(101) Mo4BSi surface [P4/mcc, no. 124], thickness t = 3.7 Å by PET-OMAD-S (machine-learned potential) => surface energy 2.8 J/m2
Sn4SbP2 [R-3m], (10-11) surface, 10.5 Å film by DFT (LDA) (remark: doubtful: it includes the strain energy of another functional's geometry) => surface energy 0.6 J/m2